{"compound": "WC", "space_group": "#187", "system": "germanium impurity atoms dissolved, rich limits set by the pure elements or spontaneous vacancies, ignoring other compounds", "method": "optB86b-vdW on r2SCAN geometries", "remark": "the same calculation in r2SCAN missed its lab check", "equilibrium E_a for W-vacancy-assisted diffusion from the ground-state site, W-rich [eV]": 10.58, "Q (V_C mechanism, equilibrium, W-rich, from the most stable site) [eV]": 5.50, "Q (V_W mechanism, equilibrium, C-rich, from the most stable site) [eV]": 9.11, "equilibrium E_a for C-vacancy-assisted diffusion from the ground-state site, C-rich [eV]": 5.99}